Calculations on LaNbO6Pb2 (P4/mmm) with SevenNet-0 (machine-learned potential) yield a wavenumber of the lowest-lying optical phonon at the Brillouin zone centre (negative if imaginary) of -348.1 cm⁻¹.

In experiments on unstrained SiO2 (amorphous), the electronic permittivity is 2.25. Calculations on stishovite (silica) (-1.2% strain applied along the [110] axis) with PBEsol yield a wavenumber of the lowest-lying optical phonon at the Brillouin zone centre (negative if imaginary) of 214.4 cm⁻¹ and an average ε∞ of 3.481.